Calculated properties

| Crystal | Case | Method | Remark | Result |
|---|---|---|---|---|
| Ru(0001) (clean) | band of the antisymmetric Mo-F stretch of F bonded to Mo and Ru (mixed with the Ru-F stretch of F bonded to Mo and Ru; skeletal bend at Mo bonded to five F and three Ru; the lower in wavenumber of 2 such; one mode per cell) at the reacting site after the step MoF6 → MoF5* + F*, 1.0 nm² cell | r²SCAN+rVV10 | the product may have lower forms | average interatomic distance in the bonds that stretch 2.105 angstrom; Cartesian IFC between the bonded atoms in the bond direction 3.8 eV/Å²; band composition (share of the assigned motion) 39 % |
| clean Si(100)-p(2×2) with buckled dimers | band of the C-C stretch of CH3 bonded to C (mixed with the rock of CH3 bonded to C; the highest in wavenumber of 3 such; 3 modes per cell) at the reacting site after the step Hf(NEtMe)4 → Hf(NEtMe)3* + NEtMe*, 1.2 nm² cell | rev-vdW-DF2 | the product may have lower forms | average interatomic distance in the bonds that stretch 1.526 angstrom |
| α-cristobalite SiO$_2$(101) slab bearing 4.9 single silanols (≡Si-OH) per square nanometer of surface | band of the O-H stretch of hydrogen-bonded OH bonded to Si (the lower in wavenumber of 2 such; one mode per cell) at the reacting site after the step Sn-O-H* + HfCl4 → Sn-O-HfCl3* + HCl (earlier: SnCl4 binds at O-H and loses Cl as HCl, then H2O replaces the grafted group's Cl with OH, releasing HCl (three times)), 1.6 nm² cell | r²SCAN+rVV10 | the product may have lower forms | average interatomic distance in the bonds that stretch 0.972 angstrom; Cartesian IFC between the bonded atoms in the bond direction 44.6 eV/Å²; H···O hydrogen-bond length 1.90 angstrom |
| bare β-Si3N4(0001) | band of the antisymmetric C-H stretch of CH3 bonded to N (the 3rd highest in wavenumber of 3 such; one mode per cell) at the reacting site after the step SiMe3(NMe2) → SiMe3* + NMe2*, 1.5 nm² cell | rev-vdW-DF2 | the product may have lower forms | average interatomic distance in the bonds that stretch 1.107 angstrom |
| hydroxylated monoclinic HfO2(-111), with 2.3 terminal OH and 2.3 bridging OH per nm² | band of the symmetric Ru-C stretch of CH bonded to two C and Ru (one mode per cell) at the reacting site after the step O-H* + RuCp2 → O-Ru(C5H5)* + CpH, 1.3 nm² cell | rev-vdW-DF2 | the product may have lower forms | average interatomic distance in the bonds that stretch 2.145 angstrom |